α-cristobalite SiO2(101) with 4.9 single silanols per nm², band of the Si-H stretch of SiH bonded to two N and O (one mode per cell) at the reacting site after the step Hf-O-H* + SiH(NMe2)3 → Hf-O-SiH(NMe2)2* + HNMe2 (earlier: HfCl4 binds at O-H and loses Cl as HCl, then H2O replaces the grafted group's Cl with OH, releasing HCl (three times)), 1.6 nm² cell by r2SCAN+rVV10 (remark: not checked against measurements; the product may have lower forms) -> IR intensity per cell with the field normal to the surface 55 km/mol
c-BN, B vacancy defect adjacent to interstitial H (Vac(B)–Hᵢ), charge -1, spin 1/2, about Cs symmetry, nucleus: N with 4 B at 1.56 to 1.58 Å, 2.43 Å from the atom with the most spin, mean of 2 alike by PBEsol on HSE06 geometries -> isotropic part of the nitrogen-14 hyperfine tensor 5.90 MHz, ¹⁴N anisotropic hyperfine constant b (A∥ = a + 2b) 2.49 MHz, ¹⁴N NQCC 0.13 MHz, net unpaired spin inside the atomic Voronoi polyhedron 0.040 electrons
interstitial C near the a-SiO₂/a-InGaZnO₄ interface, 1.4 Å into the amorphous InGaZnO4 from interface 2, bonded to 1 Ga + 2 O at charge +2, bonded to 2 O + 1 Zn at charge 0, Fermi level at the VBM of amorphous InGaZnO4, against graphite by HSE06 (remark: one site in one model; includes a wider rearrangement of the stack; the defect moves or rebonds away from this site; not converged with the cell's size; not checked against measurements) -> defect formation energy E_f for q = 0 1.94 eV
ordered Mg₀.₇₅Cd₀.₂₅Te in P4̄3m, Au substitutional on Mg (Au(Mg)), an ordered alloy, with chemical potentials relative to the elements of 0 eV for Au and 0 eV for Mg by r2SCAN+rVV10 with HSE06 band edges + a polaron self-interaction correction (remark: not checked against measurements) -> formation energy at the VBM for charge state 0 3.00 eV
4H-SiC in P63mc, Re on Si's site, 4H polytype, hexagonal (h) Si site, charge +1, 2 unpaired electrons, no free-carrier scattering, 1e20 defects/cm³, averaged over directions by PBEsol (partly with r2SCAN force constants) + T-matrix and Boltzmann transport (remark: the same calculation in r2SCAN missed its lab check on dopants that give free carriers; the defect's scattering is probably a little low; leaves out scattering by the defect's spin or reorientation; from a small supercell, whose images affect the defect strongly) -> lattice thermal conductivity at 300 K with defect scattering from force-constant changes only 296 W/(m K)
bare Ir(111) surface, reaction CoCp2 → Co(C5H5)* + C5H5* (dissociative adsorption), 1.02 nm² cell by r2SCAN+rVV10 (remark: this method missed its lab check on barriers; a higher saddle may lie on the way; the saddle covers only a later part of the step; the saddle covers only part of the step; the saddle may be that of another motion) -> reverse barrier height Eb,rev 2.89 eV
HiPr-amd adsorbed on Al-terminated Ni2Al3(10-11), HiPr-amd: N,N'-diisopropylacetamidine by detailed balance with unit sticking on r2SCAN+rVV10//rev-vdW-DF2 (remark: the same calculation in rev-vdW-DF2 missed its lab check on binding energies) -> base-10 logarithm of the desorption rate constant in s⁻¹ at 200 °C -4.8, base-10 logarithm of the desorption rate constant in s⁻¹ at 300 °C -0.4, base-10 logarithm of the desorption rate constant in s⁻¹ at 400 °C 2.7
interstitial Cu diffusion along the (112̄2) twin boundary in WC-type TaN by RPBE (remark: not checked against measurements) -> migration barrier along [11̄00] 2.63 eV, migration barrier along [112̄3̄] 0.45 eV
rutile GeO₂ in P4₂/mnm, Hg substitutional on Ge (Hg(Ge)), charge 0, spin 1, about D2h symmetry, nucleus: Ge with 6 O at 1.84 to 1.93 Å, 2.95 Å from the atom with the most spin, mean of 2 alike by DD-PBE0 on HSE06 geometries (remark: the isotropic part lacks core polarization) -> ⁷³Ge Fermi contact hyperfine interaction 6.24 MHz, ⁷³Ge dipolar hyperfine constant T (A∥ = a_iso + 2T) -0.06 MHz
GB diffusion of Li in the Σ5 (310)[001] symmetric tilt GB of fcc Rh by PBEsol (remark: the same calculation in r2SCAN missed its lab check) -> migration barrier of the Li_Rh–V_Rh complex in the [001] direction 1.18 eV, migration barrier of the Li_Rh–V_Rh complex in the [13̄0] direction 1.21 eV
m-HfO₂, Ta substitutional on Hf adjacent to interstitial H (Ta(Hf)–Hᵢ), net spin 0 μB at charge 0 and 1 μB at charge -1 by r²SCAN (remark: such values missed their lab check) -> Franck–Condon relaxation energy in charge state 0 after a vertical transition from charge state -1 0.81 eV, electron–phonon coupling strength (Huang–Rhys factor) in charge state 0, from the geometry of charge state -1 17, ħΩ (charge 0, 0/-1 configuration coordinate) 39 meV, ħΩ (charge -1, 0/-1 configuration coordinate) 37 meV
monolayer ZrS2 on a polar monolayer of α-In2Se3-type Al2Se3, 1×1 on 1×1 cells, the polar layer strained to fit, the polar layer's dipole away from ZrS2, which lies on its sixfold side by HSE06 on r2SCAN+rVV10 geometries (remark: not checked against measurements) -> E_VBM(ZrS₂) − E_VBM(polar layer) -0.160 eV, Ev of ZrS₂ (vacuum level below the polar layer set to zero) -5.089 eV, ΔEC (ZrS₂ − polar layer) -0.407 eV, ZrS₂ conduction band edge position versus the vacuum level outside the polar layer's bottom surface -3.071 eV
amorphous In-Ga oxide (In:Ga = 1:2), O atom (neighbours Ga at 1.85 Å (which has 4 O), Ga at 1.98 Å (4 O), In at 2.13 Å (6 O); 3.9 Å from the defect) at an O vacancy holding one H (charge 0; as H on metal; the missing O was bonded to 4 Ga; nearest metals Ga at 1.7 Å, Ga at 2.0 Å, Ga at 2.1 Å, Ga at 2.1 Å and Ga at 3.3 Å) by LAK on r2SCAN geometries (remark: not checked against measurements; a learned potential made the glass; this form is never the stable one in HSE06) -> ¹⁷O a_iso -70.1 MHz, principal value of A(¹⁷O) with the smallest magnitude -58.6 MHz, principal ¹⁷O HFCC (middle in magnitude) -58.9 MHz, oxygen-17 principal hyperfine parameter A of largest magnitude -92.9 MHz
bcc Fe in Im3̄m, substitutional Ir atom (Ir(Fe)) by RPBE (remark: this method missed its lab check) -> V_rel 6.9 Å3, strain derivative of the formation energy under tensile biaxial strain in the (110) plane -84 meV/%, strain derivative of the defect formation energy under uniaxial tension along [100] -22 meV/%
Ga₂O₃ in the amorphous state, reaction Ga-O + HCl → Ga-Cl + H-O of one molecule with one Ga-O bond, at one 2.03 Å bond picked for a low transition state, with the attacked Ga bonded to 5 O, and the leaving O to 4 Ga at angles of 92°, 94° and 138° to the bond by r2SCAN on r2SCAN+rVV10 geometries (remark: the same calculation in r2SCAN+rVV10 missed its lab check on reaction energies; a learned potential made the glass; other bonds change too; the search is unsure in glasses with a metal; the molecule splits at another bond first) -> product-state energy with the free molecule plus empty glass as the zero of energy (negative = more stable) 0.17 eV
AlN, B substitutional on Al adjacent to a Zr substitutional on Al (B(Al)–Zr(Al)), charge -1, spin 1, about Cs symmetry, nucleus: N with 4 Al at 1.87 to 1.91 Å, 3.74 Å from the atom with the most spin, mean of 2 alike by DD-PBE0 on HSE06 geometries (remark: sensitive to the k-mesh) -> isotropic part of the nitrogen-14 hyperfine tensor 10.5 MHz, ¹⁴N anisotropic hyperfine constant b (A∥ = a + 2b) 0.74 MHz, ¹⁴N NQCC 0.29 MHz, net unpaired spin inside the atomic Voronoi polyhedron 0.045 electrons